Computed values

crystal  symmetry  case  method  remark  result
Ru(0001) surface  -  12.9-Å-thick slab  PBEsol  doubtful: it includes the strain energy of another functional's geometry  surface energy 3.08 J m⁻²
hexagonal TaNbN2  P-6m2  neutral nitrogen monovacancy (V(N)), 36-site supercell  PBEsol  -  average nearest-neighbor outward relaxation at the defect site 0.010 Å; maximum atomic displacement in the host lattice 0.014 Å
orthorhombic Ti2CN  Cmmm  tin incorporated on the titanium sublattice (Sn(Ti)) (site 1 of 4), x_Sn = 12.5%  PBE  -  density of states within about 0.4 eV of the Fermi energy 0.324 states/eV per atom
orthorhombic Ba2CuO3  Immm  -  PBEsol  -  calculated bandgap energy 0.00 eV
tetragonal HfTi5Cr2N8  I4/mmm  -  vdW-DF2  not the ground state  magnetic moment per atom 0.29 μ_B/atom
MoC  F-43m  -  PBEsol  -  density of states within about 0.2 eV of the Fermi energy 0.600 states/eV per atom; average band velocity magnitude at E_F 3.922 10⁵ m/s
HfTaSi  Amm2  -  PBEsol  -  calculated bandgap energy 0.00 eV
Al2CO  P-6m2  neutral C vacancy, 32-atom cell  HSE06  doubtful: the moment doesn't fit the electron count, so bands are partly filled on this k-mesh  calculated largest gap near E_F 1.666 eV; calculated energy separation between the highest filled and lowest empty states 0.000 eV; total magnetic moment per cell 1.5 Bohr magnetons; largest atomic spin magnetic moment 0.092 Bohr magnetons